First-principles data

formula & method & distance between the newly bonded H and Br atoms in the second product [angstrom] & MBO(H–Br) for the new bond in the second product \\
\hline
protolytic elimination of HBr from WBr₅ + HCOOH to form W(HCOO)Br₄ in the gas phase & ωB97X-D3(BJ) & 1.42 & 0.99 \\